Computed values

## WSi2 in I4/mmm, #139, stoichiometric composition
r2SCAN + transition-state theory with r2SCAN vibrations results
remark: this method missed its lab check on diffusion in compounds; may not be converged with the cell's size; a lower path may exist
diffusion activation energy Q of Si in the c direction at 300 °C (net atomic transport, not tracer): 3.30 eV
base-10 logarithm of the net-transport diffusion coefficient of silicon along [001], as distinct from its tracer value, in cm²/s at 100 °C: -45.4
base-10 logarithm of the net-transport diffusion coefficient of silicon along [001], as distinct from its tracer value, in cm²/s at 300 °C: -29.8
base-10 logarithm of the net-transport diffusion coefficient of silicon along [001], as distinct from its tracer value, in cm²/s at 400 °C: -25.5
D_0 of Si for net transport (not tracer), ∥ c: 0.2 cm²/s
activation volume of the non-tracer, net-transport diffusivity of Si in the [001] direction: 1.13 atomic volumes